Calculated properties

Q: What does r2SCAN meta-GGA give for an H on metal at interstitial H (charge -1) in amorphous mixed oxide of indium, gallium and zinc in the atomic proportions 3:1:1 (remark: such values missed their lab check, which had only other elements; a learned potential made the glass; some sites aren't minima in HSE06; some sites include a lasting rearrangement of the glass; most sites probably have a lower form)?
A: The average absolute quadrupolar coupling constant C_Q of H-2, 8 sites bonded to 1 In and 1 Zn is 0.058 MHz.

Q: What does harmonic transition-state theory on optB88-vdW//rev-vdW-DF2 give for H transfer to the surface (SiH3CH3* → SiH2CH3* + H*) on the Si-terminated (112) slab of tetragonal WSi2 with a preadsorbed Cl layer of 8.0 atoms nm⁻² (1.24 nm² cell) (remark: the same calculation in rev-vdW-DF2 missed its lab check on clean surfaces' barriers; the layer has a lower arrangement that the search missed; the surface itself rearranges; counts from the reactant's rearranged layer; the top may be too high, as its layer is in a higher form than the reactant's; may include a further rebuilding of the surface)?
A: The log10 γ (reaction probability per gas-phase collision with the surface, no blocking by the layer, 300 °C) is -17.0.

Q: What does PBEsol on HSE06 geometries give for Ga_Zr in monoclinic zirconia (charge +2, spin 3/2, about C1 symmetry, nucleus: O with 2 Zr at 2.05 to 2.11 Å and 1 O at 2.30 Å, 3.07 Å from the atom with the most spin) (remark: a lower, rearranged state exists)?
A: The a_iso(¹⁷O) is -8.99 MHz, the ¹⁷O anisotropic hfi parameter (A∥ − a)/2 is -25.9 MHz, the ¹⁷O NQCC is -8.45 MHz and the local spin population from Voronoi analysis is 0.530 electrons.

Task: estimate the PBE0-D3(BJ)//ωB97X-D3(BJ) result for the gas-phase dissociative ionization e⁻ + TeMePh → TePh + CH3⁺ + 2 e⁻ (remark: not checked against measurements).
Answer: thermochemical onset at 0 K 12.12 eV

Task: estimate the DFT-LDA result for ZrO2 (Pca2₁) doped with Ce at 12.5% of the cation sublattice ((111) film at +2% biaxial strain, one quasi-random Zr28Ce4O64 cell, uniform polarization reversal with oxygen crossing the cation planes, through Pbcm) (remark: not checked against measurements).
Answer: polarization reversal barrier 150.7 meV per formula unit, energy of the switched state referenced to the as-built state, dopants staying on the same sites -6.9 meV per formula unit and spontaneous polarisation along c, taken as half the switched charge 75.1 μC/cm²

Q: What does HSE06+D3(BJ) give for an O vacancy with added N near the interface of amorphous HfO2 on monolayer WS2 (1.1 Å into the amorphous HfO2 from interface 1) (remark: one site in one model; the defect moves or rebonds away from this site; a lower structure may be missing; not checked against measurements)?
A: The energy required to remove the N atom to a free neutral atom at fixed defect charge +2 is 1.63 eV, the ΔE_b (positive if bound) vs. a free N atom, E_F = E_v of monolayer WS2 is 2.07 eV, the binding energy relative to a free N atom, positive if bound, Fermi level at the gap center of 1L WS2 is 2.51 eV and the binding energy (positive if bound) relative to a free N atom, Fermi level at the CBM of monolayer WS2 is 4.38 eV.

Q: What does rev-vdW-DF2 give for the band of the wag of NH2 bonded to two Mo (one mode per cell) at the reacting site before the step NH2* → NH* + H* (earlier: NH2 is adsorbed alone) on clean Mo(110) (1.1 nm² cell) (remark: such values missed their lab check in r2SCAN+rVV10)?
A: The harmonic normal-mode frequency is 682 cm⁻¹.

Q: What does r2SCAN meta-GGA give for ZnTe (F-43m) at a substitutional Ga doping level of 5.6×10²⁰ cm⁻³ (Zn-site dopant fraction x = 3.12%) (periodic array of neutral dopants, at the undoped r2SCAN+rVV10 lattice, no spin-orbit coupling) (remark: not checked against measurements; its carriers are neither clearly free nor bound)?
A: The theoretical first moment of the majority-spin Ga s-derived in-gap band, measured from the VBM is 1.58 eV, the theoretical bottom of the majority-spin gallium s level in the gap above the valence band edge is 1.25 eV, the theoretical upper edge of the majority-spin gallium s level in the band gap above the valence-band maximum is 1.66 eV, the fractional occupation of the majority-spin Ga s level within the gap is 97 % and the localisation on Ga of the majority-spin Ga s defect level in the gap is 30 %.

Q: What does r2SCAN+rVV10 on rev-vdW-DF2 geometries give for an ordered monolayer of the carboxylic acid C13H23F3O2 (R-COOH → RCOO* + H*, R = 12,12,12-trifluorododecyl, H* on a surface anion) on bare rutile SnO2(110) (4.66 molecules per nm², 2 per cell) (remark: this kind of calculation missed its lab check; sensitive to the slab's thickness; such changes were mostly too negative; not every molecule is bonded to the surface; protons moved, so the layer isn't quite the equation's product)?
A: The change in work function after coating, taken as the vacuum-level step with band bending neglected is -0.41 eV.

Q: What does r2SCAN-D4//ωB97X-D3(BJ) give for the reactant complex of the gas-phase insertion SiH3N(CH3)2 + GeH2 → CH3N(CH3)SiH2GeH3 (singlet) (remark: not checked against measurements)?
A: The H − H(separated reactants) at 298 K is -115.0 kJ mol⁻¹.

Task: estimate the r2SCAN+rVV10 result for zinc blende GaN with Be on 4.17% of the cation sites and Si on 4.17% of the cation sites (stress-free, one quasi-random Ga44Be2Si2N48 cell) (remark: not checked against measurements).
Answer: a-axis length 4.455 Å

Task: estimate the rev-vdW-DF2 result for the band of the antisymmetric Ir-C stretch of CH bonded to two C and Ir (mixed with the skeletal bend at CH bonded to two C and Ir; rock of CH2 bonded to two C; the higher in wavenumber of 2 such; 2 modes per cell) at the reacting site after the step O-H* + Ir(EtCp)(cod) → O-Ir(cod)* + EtCpH (cod = 1,5-cyclooctadiene) on (101)-oriented alpha-cristobalite SiO2 with 4.9 Q3 Si-OH surface sites per nm² (1.6 nm² cell) (remark: such values missed their lab check in r2SCAN+rVV10; the product may have lower forms).
Answer: intensity-weighted band center in the harmonic approximation 497 cm⁻¹

Q: What does r2SCAN meta-GGA give for amorphous indium tin zinc oxide (In:Sn:Zn = 4:1:1 in atomic ratio) with interstitial hydrogen (charge +1, as a hydroxyl whose O is bonded to Sn at 2.04 Å, In at 2.12 Å, with the next O 1.53 Å from H) (remark: a learned potential made the glass; this method's wavenumbers just missed their lab check)?
A: The harmonic O–H stretch wavenumber is 2668 cm⁻¹, the O–H bond distance is 1.017 Å and the net charge on H by Bader partitioning is 0.64 e.

Task: estimate the r2SCAN+rVV10 result for the reaction GaCl3(g) + H* → GaCl2* + HCl(g) (exchange with a surface group; the molecule's Cl atom bonds to the surface group's H atom, and the rest of the molecule stays on the surface) at a surface P atom on H-covered InP(001)-2×2 (one H on each dimer, 1.39 nm² cell) (remark: not checked against measurements; the saddle may be that of another motion).
Answer: activation energy from the adsorbed state 1.93 eV, energy of the transition state above the separated reactants 0.04 eV, activation energy of the reverse reaction starting from the adsorbed products 0.12 eV and E_a,overall incl. desorption (largest energy increase from any state to a later one) 2.20 eV

Q: What does GGA-PBEsol give for Hf randomly substituted for Al in RuAl (ruthenium aluminide) (space group Pm-3m) (2.8 per 100 lattice sites, or 6% of the Al sites)?
A: The typical spacing from one hafnium atom to the closest other hafnium atom is 4.71 Å, the typical d_NN(Hf→Al) is 2.97 Å, the typical d_NN(Hf→Ru) is 2.64 Å, the typical spacing from one aluminum atom to the closest other aluminum atom is 2.96 Å, the typical d_NN(Al→Ru) is 2.57 Å and the typical spacing from one ruthenium atom to the closest other ruthenium atom is 2.94 Å.

Task: estimate the PBE0-D3(BJ)/SMD//B3LYP-D4 result for the cleavage of the Si–O bond by aqueous F⁻ in the SiH2(GeH3)-OH cluster model of SiGe (3 further explicit waters, etchant at 1 mol/L, associative path) (remark: this method missed its lab check; no saddle was found, so a constrained structure stands in for it).
Answer: free energy of the Si–F bond-forming transition state TS1 relative to the isolated reactants at 25 °C 49.4 kJ mol⁻¹ and Gibbs free energy ΔG at 25 °C of the second transition state, in which the Si–O bond breaks and H is transferred, referenced to infinitely separated reactants 82.0 kJ mol⁻¹

Q: What does r2SCAN molecular dynamics give for the recoil ejection of Cu from the surface of surface obtained by adding 4.6 F atoms per nm² to bare Cu(111) (kick along the outward normal to the Cu atom, which has 9 Cu-Cu and 1 Cu-F bonds to the surface and lies 1.45 Å below the highest atom, 0.66 nm² cell at 0 K, one trajectory after a recoil of 5.57 eV) (remark: may be off, as the trajectory didn't conserve energy well)?
A: The ΔPE at 14.14 fs is 0.51 eV, the ΔPE at 26.02 fs is 0.85 eV, the ΔPE at 41.41 fs is 1.58 eV, the ΔPE at 58.52 fs is 2.70 eV, the ΔPE at 77.91 fs is 3.44 eV and the ΔPE at 100.79 fs is 4.23 eV.

Q: What does rev-vdW-DF2 give for Si2Cl6(ads) on (Ni,Si)-terminated NiSi(111) with Cl preadsorbed at 5.2 nm⁻² (1.16 nm² cell)?
A: The net Bader charge of the adsorbate is 0.00 e, the adsorption-induced work function shift Δφ is -0.07 eV and the wavenumber of the stiffest harmonic adsorbate mode is 593 cm⁻¹.

Task: estimate the PBE0-D3(BJ)//ωB97X-D3(BJ) result for the gas-phase dissociative electron attachment e⁻ + Sn(dmae)2 → Sn(dmae) + dmae⁻ (dmae: 2-dimethylaminoethoxo) (remark: not checked against measurements).
Answer: thermochemical onset at 0 K 2.18 eV

Q: What does r2SCAN meta-GGA give for a (111) slab of MgAl2O4 (magnesium aluminate) (space group Fd-3m) (spinel structure, 18.7 Å slab, relaxed in the 1×1 cell, a corrugated cut whose sides interlock by 0.65 Å, with Mg outermost on one side and O on the other) (remark: may depend on the slab's thickness)?
A: The workfunction (on the side cut with Mg outermost) is 2.73 eV and the workfunction (on the side cut with O outermost) is 6.95 eV.

Q: What does r2SCAN meta-GGA give for an O atom (bonded to 3 Ga; to 4 Ga without the defect; 2.73 Å from the defect) at an O vacancy (charge 0; the missing O was bonded to 3 Ga; nearest metals Ga at 1.6 Å, Ga at 1.7 Å, Ga at 1.8 Å, Ga at 3.2 Å and Ga at 3.4 Å) in non-crystalline Ga2O3 (remark: not checked against measurements; a learned potential made the glass; with the core hole its sign may differ)?
A: The initial-state ΔBE(O 1s) vs. the O mean in the defect-free film is -0.35 eV and the change in the atom's initial-state O 1s binding energy on introducing the defect is -0.07 eV.

Q: What does ωB97X-D3(BJ) give for the gas-phase ligand-exchange reaction NbCl5 + Ga(CH3)3 → Nb(CH3)Cl4 + Ga(CH3)2Cl?
A: The distance between the newly bonded Nb and C atoms in the first product is 2.14 Å, the Mayer's bond order for the new niobium-carbon bond in the first-listed product is 1.13, the first product's Hirshfeld charge on niobium is 0.75 e, the r_Ga–Cl (new bond in product 2) is 2.17 Å, the Mayer bond index for the Ga-Cl bond formed in the second product is 1.04 and the Hirshfeld charge at the Ga center of the second product is 0.53 e.

Q: What does PBEsol ΔSCF on r2SCAN geometries give for the S_N–Vac_N pair in AlN (aluminum nitride) (charge -2, atom: Al with 2 N at 2.07 to 2.11 Å, 1 S at 2.34 Å and 3 Al at 2.38 to 2.66 Å, 1.4 Å from the defect) (remark: such values missed their lab check, which had only other elements)?
A: The Al 2p core-level shift relative to the perfect crystal is -2.54 eV.

Task: estimate the HSE06 hybrid DFT result for the Y_Hf–Vac_O pair in monoclinic hafnium oxide (space group P21/c) (on the O site with 3 Hf neighbours at a mean 2.08 Å, net spin 1 μB at charge 0 and 0 μB at charge -1) (remark: the host also self-traps holes; such values missed their lab check).
Answer: spectral width of the emission at T = 0 K (h⁺ capture, initial q = -1) 0.48 eV

Task: estimate the HSE06 hybrid DFT result for Sn on La's site in hexagonal La2O3 (space group P-3m1) (net spin 0 μB at charge +1 and 1 μB at charge 0, in a metastable form at charge +1) (remark: one charge is never the lowest (negative U); such values missed their lab check).
Answer: emission bandwidth at 0 K for electron capture by a center of charge +1 0.52 eV

Q: What does rev-vdW-DF2 give for the surface reaction HCHO(ads) → HCO(ads) + H(ads) on Cp-covered Ir(111) (1.9 Cp nm⁻²) (1.61 nm² cell) (remark: the layer has a lower arrangement that the search missed; the saddle is mainly another motion than the bond's breaking)?
A: The transition-state C–H bond length for the bond being broken is 1.17 Å, the TS imaginary mode frequency with a frozen slab (absolute value) is 159 cm⁻¹, the net charge on the adsorbate at the saddle point (Bader partitioning) is -0.51 e and the ΔZPE‡ (forward) is -0.08 eV.

Q: What does PBEsol on HSE06 geometries give for the N_O–Si_Hf pair in zircon-type hafnium silicate (charge -2, spin 1/2, about C1 symmetry, nucleus: Si with 1 N at 1.68 Å and 2 O at 1.77 to 1.79 Å, part of the defect and with the most spin)?
A: The local spin population from Voronoi analysis is 0.585 electrons.

Task: estimate the harmonic transition-state theory on rev-vdW-DF2 result for *SiCl3CH2CHCH2 → *SiCl2CH2CHCH2 + *Cl on the Co/Si-terminated CoSi2(110) facet (remark: this method missed its lab check on barriers).
Answer: log10(k_f/s⁻¹) at 200 °C 6.5, log10(k_f/s⁻¹) at 300 °C 7.5, log10(k_f/s⁻¹) at 400 °C 8.2, log10 of the reverse rate constant in s⁻¹ at 300 °C, per site at unit coverages -1.1 and log10 of the reaction probability per incident gas molecule at 300 °C -0.4

Q: What does PBEsol on r2SCAN geometries give for interstitial Ni in VN (space group P-6m2) (remark: not checked against measurements)?
A: The solution energy of Ni relative to bulk Ni is 7.40 eV.

Q: What does HSE06 hybrid DFT give for the Y_Zr–H_i pair in zircon-type ZrSiO4 (charge -1, spin 1/2, about C1 symmetry, nucleus: Zr with 8 O at 2.16 to 2.35 Å and 1 H at 2.55 Å, with the most spin) (remark: hardly checked against measurements for such a metal; this charge is never the stable one; much of the isotropic part may be the PAW potential's error; the isotropic part is numerically unsure by about 3 MHz; the orbital term is left out, and may be large; the isotropic part lacks core polarization)?
A: The ⁹¹Zr hyperfine interaction tensor eigenvalue closest to zero is 129 MHz, the intermediate-magnitude principal value of the ⁹¹Zr hyperfine tensor is 139 MHz and the ⁹¹Zr hyperfine interaction tensor eigenvalue of greatest magnitude is 214 MHz.

Task: estimate the G0W0@ωB97X-D3(BJ)//ωB97X-D3(BJ) result for gaseous MoO(NH2)2 (name: diamidooxomolybdenum) (remark: not checked against measurements; a ground state's spin is unsure).
Answer: negative of the energy of occupied level 1 relative to vacuum, counted from the highest, degenerate levels grouped 7.0 eV, negative of the energy of occupied level 2 relative to vacuum, counted from the highest, degenerate levels grouped 10.3 eV, negative of the energy of occupied level 3 relative to vacuum, counted from the highest, degenerate levels grouped 11.0 eV, negative of the energy of occupied level 4 relative to vacuum, counted from the highest, degenerate levels grouped 11.8 eV, negative of the energy of occupied level 5 relative to vacuum, counted from the highest, degenerate levels grouped 12.7 eV and negative of the energy of occupied level 6 relative to vacuum, counted from the highest, degenerate levels grouped 12.9 eV

Task: estimate the TASK result for a Si dangling bond (backed by three Si, a centre of the Pb family) near the interface of (110)-oriented Si with a HfO2/SiO2 stack on top (0.6 Å into the Si from interface 4, the lower (110) face of Si against SiO2) (remark: one site in one model; the same calculation in HSE06 failed its lab check).
Answer: E(0/-1) − E_V, with E_V of Si 0.55 eV